SnGeCO₆ (space group #149); optB88-vdW; energy of formation -1.0 eV per atom
Hf2N (space group P-3m1); HSE06 hybrid DFT (remark: doubtful: it includes the strain energy of another functional's geometry); energy of formation -1.3 eV per atom
La2PtNiB2N2 (space group P-4m2); DFT-LDA; energy of formation -1.2 eV per atom
GaNbO₄ (gallium niobate) (space group #216); r2SCAN meta-GGA; energy of formation -2.4 eV per atom
In2PbBi2 (space group C2/m); DFT (PBEsol) (remark: doubtful); energy of formation 0.0 eV per atom
AlHgAsSe (space group #160); PBEsol+D3(BJ); energy of formation -0.3 eV per atom
PbPdF₆ (space group #166); r2SCAN meta-GGA; energy of formation -1.9 eV per atom
TiBaAs₂O₈ (space group #164); HSE06 hybrid DFT; energy of formation -2.2 eV per atom
ordered AlSiAs₀.₇₅P₀.₂₅ (space group #8); r²SCAN+D3(BJ); energy of formation -0.4 eV per atom
AgSi (space group #71); MS-PBEl; energy of formation 0.3 eV per atom
MgCaSrP₂ (space group #36); r²SCAN+D3(BJ) (remark: doubtful: it includes the strain energy of another functional's geometry); energy of formation -1.3 eV per atom
Al4P2AsSb (space group P3m1); DFT (PBEsol); energy of formation -0.4 eV per atom